First-principles data

| Crystal | Space group | Case | Theory | Remark | Result |
|---|---|---|---|---|---|
| gas-phase dissociative electron attachment e⁻ + InCl2(OMe) → InCl(OMe)⁻ + Cl | - | - | B2GP-PLYP-D3(BJ)//ωB97X-D3(BJ) | not checked against measurements | thermochemical threshold energy at 0 K 0.65 eV |
| wurtzite-structure AlN containing 8.33 at.% zinc and 8.33 at.% hafnium relative to total cations | - | film orientation (0001), +3% biaxial strain, single quasi-random Al₄₀Zn₄Hf₄N₄₈ supercell, mono-domain | DFT (PBEsol) | not checked against measurements | piezoelectric constant e33 2.70 C/m²; piezoelectric constant e31 -0.54 C/m²; piezoelectric constant e15 -0.14 C/m²; piezoelectric constant e31,f of a clamped film -1.96 C/m² |
| a-Si₃N₄ slab terminated by NH₂ (4.3 nm⁻²) and NH (4.3 nm⁻²) | - | reaction Hf(NMe2)4 → HfC8H24N4* (in which the surface's N-Si bond parts; Hf(NMe2)4 = tetrakis(dimethylamido)hafnium), slab cell with a surface area of 1.16 nm² | HSE06-D3(BJ)//r2SCAN+rVV10 | r2SCAN+rVV10 missed its lab check on barriers; its edge-sharing tetrahedra may be unusually reactive; one patch of a glass that a learned potential made; the slab has a lower form | transition-state energy (relative to the separated reactants) -0.02 eV |
| substitutional Cl on the O site in amorphous In-Ga-O (In:Ga = 3:1) | - | O site originally coordinated by two Ga (1.84, 1.98 Å) and two In (2.24, 2.43 Å), Fermi level at the CBM, relative to ½Cl₂ and ½O₂ | DD-PBE0 | a learned potential made the glass; not checked against measurements; one site in one model; includes a lasting rearrangement of the glass | formation energy (charge +1) 2.18 eV; formation energy (charge -1) 2.54 eV |
| α-cristobalite SiO₂(101) with 4.9 F atoms per nm² | - | reaction Si* + F* + HI(g) → SiI* + HF(g) at a top Si atom (originally bonded to 3 O and 1 F), A = 1.63 nm² per surface cell | rev-vdW-DF2//r2SCAN+rVV10 | not checked against measurements | reaction energy of the ligand's uptake 0.68 eV |
| hydroxylated monoclinic ZrO2(-111), with 4.5 bridging OH per nm² | - | reaction OH* + CF3COOH → O2CCF3* + H2O (surface group's replacement), 1.33 nm² cell | RPBE//r2SCAN+rVV10 | not checked against measurements; a barrierless path may exist; a higher saddle may lie on the way; a lower path may exist; the product isn't quite the equation's; the saddle covers only a later part of the step | activation barrier (from the start of the path) 0.25 eV; transition-state energy (relative to the separated reactants) -0.54 eV; reverse barrier (from the adsorbed products) 0.33 eV; overall barrier (largest rise from any state to a later one, desorption included) 0.38 eV |
| low-density amorphous InGaZnO₄ (5.53 g/cm³) | - | O atom (bonded to 1 Ga and 2 Zn; 3.25 Å from the defect) at an O vacancy holding one H (charge -1; as H on metal; the missing O was bonded to 1 In and 2 Ga; nearest metals Ga at 1.6 Å, In at 2.1 Å, Ga at 2.5 Å, Zn at 3.4 Å and In at 3.5 Å) | HSE06 on r2SCAN geometries | such values missed their lab check; a learned potential made the glass; metals trap two of the electrons, and in HSE06 such forms are almost never as stable as charge +1; includes a lasting rearrangement of the glass | quadrupole coupling C_Q of ¹⁷O 4.43 MHz |
| gaseous Se(OEt) | - | name: ethoxoselenium | binary-encounter-Bethe (BEB) theory on Hartree-Fock orbitals with an ωB97M-V threshold | not checked against measurements | electron-impact ionization rate coefficient (Maxwellian electrons, kT = 2 eV) 3.5e-16 m³/s; electron-impact ionization rate coefficient (Maxwellian electrons, kT = 3 eV) 2.5e-15 m³/s; electron-impact ionization rate coefficient (Maxwellian electrons, kT = 5 eV) 1.5e-14 m³/s; electron-impact ionization rate coefficient (Maxwellian electrons, kT = 10 eV) 7.3e-14 m³/s |
| the reaction MoOI* → MoO* + I* on Si-terminated hexagonal MoSi2(10-11) | - | - | optB88-vdW//rev-vdW-DF2 | this method puts whole depositions too far uphill; the surface itself rearranges | reaction energy (each species adsorbed separately) 0.31 eV |
| ZrN | Fm-3m | Cu migration by the vacancy mechanism, on N's site, paired with a vacancy of N, rich limits set by the pure elements or spontaneous vacancies, ignoring other compounds | r2SCAN meta-GGA | this method missed its lab check; diffusion in real samples may be far faster | activation energy of diffusion with equilibrium vacancies (Zr-rich) 3.01 eV; activation energy of diffusion with equilibrium vacancies (N-rich) 5.23 eV |
| ordered Hf₀.₅Zr₀.₅O₂ | Cmmm, No. 65 | bromine at the oxygen position, occupying the 4g lattice site, which has 1 hafnium and 2 zirconium nearest neighbours at 2.10 Å on average, grown to best favour this defect, with bromine and oxygen chemical potentials of -1.94 eV and -5.3 eV measured from their elemental values | r2SCAN with HSE06 band edges + a polaron self-interaction correction | the host itself is unstable; the chemical potentials are unsure; not converged with the cell's size; not checked against measurements | formation energy with Fermi level at valence band top (charge 0) 3.61 eV |
| layer of I adatoms on the (111) surface of Al₃Sc with mixed Al-Sc termination | - | lateral cell area: 1.16 nm² | r2SCAN+rVV10//rev-vdW-DF2 | not checked against measurements | mean formation energy per adsorbate (6.0 per nm², against I2(g)) -1.85 eV; mean formation energy per adsorbate (6.9 per nm², against I2(g)) -1.79 eV; mean formation energy per adsorbate (7.7 per nm², against I2(g)) -1.61 eV |
| gaseous Mo(NtBu)Br⁻ | - | triplet, anion of: bromo(tert-butylimido)molybdenum | ωB97M-V//ωB97X-D3(BJ) | the singlet is spin-contaminated, so the true gap is probably about twice this | electronic energy of the singlet relative to the triplet 0.43 eV |
| HfO₂ | P2₁/c, No. 14 | baddeleyite cell with a < b < c and monoclinic angle 100°, strained equibiaxially in tension in (010), out-of-plane dimension free to relax | r2SCAN meta-GGA | past the first instability in r2SCAN | in-plane normal stress (along [100], at the highest stress, positive in tension) 17.7 GPa; in-plane normal stress (perpendicular to [100] in the plane, at the highest stress, positive in tension) 12.3 GPa; shortest Hf-O distance (among the unstrained crystal's neighbours, at the highest stress) 2.04 Å; longest Hf-O distance (among the unstrained crystal's neighbours, at the highest stress) 2.53 Å; shortest O-O distance (among the unstrained crystal's neighbours, at the highest stress) 2.59 Å; longest O-O distance (among the unstrained crystal's neighbours, at the highest stress) 2.68 Å |
| CH₂C on CsCl-type RuSi(110) terminated by both Ru and Si | - | - | RPBE//rev-vdW-DF2 | the same calculation in rev-vdW-DF2 missed its lab check | formation energy (against CH4(g) and H2(g)) 2.97 eV |
| OsAl | Pm3̄m, No. 221 | interstitial hydrogen diffusion, tunneling neglected, 1 bar H₂, assuming a dilute solution and no compound formation | PBEsol + harmonic transition-state theory on rescaled r2SCAN geometries and vibrations | not checked against measurements | log10 of the permeability in atoms/(m s) (100 °C) 9.9; log10 of the permeability in atoms/(m s) (400 °C) 14.2; log10 of the permeability in atoms/(m s) (800 °C) 16.1 |
| a-SiO₂ with OH:Si = 1:6 (Si₃₆O₇₅H₆ cell) | - | reaction Si-OH + HCl → Si-Cl + H2O of one molecule with one Si-OH bond, attack at Si with 4 O nearest neighbors, breaking a typical 1.62 Å bond to O, which has 1 H and 1 Si as neighbors and a bond angle of 122° | r2SCAN+rVV10 | not checked against measurements; the glass is a bond-switching model | energy of the molecule beside the bond before it reacts (relative to the free gas and the empty glass) -0.40 eV |
| gaseous Ga(NMe2)2 | - | name: bis(dimethylamido)gallium | ωB97M-V without VV10//ωB97X-D3(BJ) | - | dipole moment 0.19 D |
| pseudomorphic Ru on monolayer h-BN | - | - | DFT (PBEsol) | the same calculation in r2SCAN+rVV10 missed its lab check on wetting | energy per atom to add monolayer 1 from the unstrained bulk metal (negative if it wets) 2.45 eV; energy per atom to add monolayer 2 from the unstrained bulk metal 0.03 eV; energy per atom to add monolayer 3 from the unstrained bulk metal 0.22 eV; change in surface energy from the first monolayer, against the bulk metal 7.24 J/m²; binding energy per atom of the first monolayer against free atoms (positive if bound) 5.31 eV |
| O vacancy near the amorphous HfO₂/amorphous Al₂O₃ interface | - | 1.9 Å into the amorphous HfO2 from interface 1, total charge +2, reaction: H in the O vacancy + H on a nearby anion → the vacancy + H2 | r2SCAN meta-GGA | one path at one site in one model; the reactants have a lower arrangement; not checked against measurements | forward barrier 0.60 eV; reaction energy (final less initial state) -1.81 eV |
| clean Cu(111) surface after uptake of 1.5 H atoms/nm² | - | A = 0.66 nm² per surface cell | r2SCAN+rVV10 | from a provisional projection | mean H-Cu ICOHP (added H bonded to 3 Cu, in an fcc hollow) -1.29 eV; mean H-Cu bond order ICOBI (added H bonded to 3 Cu, in an fcc hollow) 0.17 |
| amorphous In-Ga-Zn-O (In:Ga:Zn = 3:1:1) | - | H atom (neighbours In at 1.86 Å (which has 5 O), In at 2.12 Å (5 O); nearest O at 2.46 and 2.62 Å) at interstitial H (charge -1; as H on metal; nearest metals In at 1.9 Å, In at 2.1 Å, In at 2.9 Å, In at 3.2 Å and In at 3.7 Å) | HSE06 on r2SCAN geometries | such values missed their lab check, which had only other elements; a learned potential made the glass; usually not the lowest form at this charge; includes a lasting rearrangement of the glass | quadrupole coupling C_Q of ²H 0.034 MHz; field-gradient asymmetry η 0.67 |
| amorphous In-Ga-Zn-O (In:Ga:Zn = 2:3:1) | - | In atom (neighbours O at 2.07, 2.10, 2.11, 2.12 and 2.20 Å; nearest metal Ga at 3.11 Å; 5.01 Å from the defect) at an O vacancy (charge +1; the missing O was bonded to 3 In; nearest metals In at 1.7 Å, In at 2.2 Å, In at 2.3 Å, Ga at 3.1 Å and Zn at 3.4 Å) | HSE06 on r2SCAN geometries | not checked against measurements; a learned potential made the glass; this method's Ga and In couplings were 30 to 70% too small in two measured radicals; the isotropic part lacks core polarization; this form is never the stable one in HSE06 | isotropic ¹¹⁵In hyperfine coupling 129 MHz; principal ¹¹⁵In hyperfine value (smallest in size) 124 MHz; principal ¹¹⁵In hyperfine value (middle in size) 125 MHz; principal ¹¹⁵In hyperfine value (largest in size) 137 MHz |
| tetragonal PbTiO₃(001) thin film (space group P4mm) with aluminum (001) top and bottom electrodes shorted together | - | 17 cation planes thick, ending in TiO2, fcc Al strained to fit the film, abrupt single-domain model, planes counted from the interface that the polarization points away from | r2SCAN+rVV10 | not checked against measurements | out-of-plane polar cation-anion offset in cation plane 7 0.32 Å; out-of-plane polar cation-anion offset in cation plane 8 0.43 Å; out-of-plane polar cation-anion offset in cation plane 9 0.32 Å; out-of-plane polar cation-anion offset in cation plane 10 0.41 Å; out-of-plane polar cation-anion offset in cation plane 11 0.31 Å; out-of-plane polar cation-anion offset in cation plane 12 0.39 Å |
| diamond (C) | - | nickel on a lattice site, ground-state configuration in each charge state | HSE06 hybrid DFT | the spin is unsure | lowest principal value of the elastic dipole (positive if it expands the crystal) (charge 0) 14.2 eV; middle principal value of the elastic dipole (positive if it expands the crystal) (charge 0) 28.3 eV; highest principal value of the elastic dipole (positive if it expands the crystal) (charge 0) 28.3 eV |
| clean Mo(110) | - | reaction MoCl5 → MoCl4* + Cl* at a full inhibitor layer of isopropanol (bound by iPrOH → C3H7O* + ½ H2; 3.9 per nm²), less one molecule per cell,, 1.54 nm² periodic slab, gas held at 10 Pa | transition-state theory on r2SCAN+rVV10 | not checked against measurements; an unconfirmed saddle; other bonds change too; the inhibitors move aside, over an unknown barrier; with estimated vibrations | log10 of the net rate per site in s⁻¹, ignoring competing reactions (250 °C) 4.1; log10 of the net rate per site in s⁻¹, ignoring competing reactions (400 °C) 4.1; log10 of the net rate per site in s⁻¹, ignoring competing reactions (550 °C) 4.0 |
| gaseous Fe(CO)4(OH2) | - | name: aquatetracarbonyliron | ωB97X-D3(BJ) | - | shortest Fe-C distance (center to ligand) 1.771 Å; longest Fe-C distance (center to ligand) 1.817 Å; Fe-O distance (center to ligand) 2.129 Å; smallest C-Fe-C angle 90 degrees; largest C-Fe-C angle 122 degrees; smallest C-Fe-O angle 89 degrees |
| amorphous In-Ga-O with In:Ga = 1:2 | - | O atom (bonded to 1 In and 2 Ga; 2.54 Å from the defect) at an O vacancy holding one H (charge -1; as H on metal; the missing O was bonded to 1 In and 3 Ga; nearest metals In at 2.0 Å, Ga at 2.1 Å, Ga at 2.2 Å, Ga at 2.4 Å and Ga at 3.2 Å) | HSE06 on r2SCAN geometries | such values missed their lab check; a learned potential made the glass; metals trap two of the electrons, and in HSE06 such forms are almost never as stable as charge +1 | quadrupole coupling C_Q of ¹⁷O 5.56 MHz |
| Ta5As4 | I4/m | r2SCAN structure | DFT (PBEsol) | - | product ρλ of resistivity and mean free path (constant mean free path, along a) 38.2 ×10⁻¹⁶ Ω m²; product ρλ of resistivity and mean free path (constant mean free path, along c) 19.5 ×10⁻¹⁶ Ω m²; product ρλ of resistivity and mean free path (constant mean free path, from the conductivity's mean over directions) 28.9 ×10⁻¹⁶ Ω m² |
| gas-phase dissociative ionization e⁻ + As(iPr)Cl2 → AsCl2⁺ + iPr + 2 e⁻ | - | - | r2SCAN-D4//ωB97X-D3(BJ) | not checked against measurements | thermochemical threshold energy at 0 K 10.90 eV |
| the reaction CN* → C* + N* on Rh(111) precovered with 6.0 N per nm² | - | 1.01 nm² cell | RPBE//rev-vdW-DF2 | the layer has a lower arrangement that the search missed | activation barrier from the adsorbed reactant 2.40 eV; energy of the transition state less that on the clean surface, both relative to the gas 1.34 eV |
| O vacancy near the amorphous HfO₂/amorphous InGaZnO₄ interface | - | 6.7 Å into the amorphous InGaZnO4 from interface 2, total charge 0, reaction: the O vacancy + H2 → 2 H on its cations | HISS + transition-state theory with a kT/h prefactor | one path at one site in one model; may include a change elsewhere in the stack; the products have a lower arrangement; not checked against measurements | log10 of the zero-point-corrected reverse rate per second (at 125 °C) -0.2; log10 of the zero-point-corrected reverse rate per second (at 400 °C) 5.4 |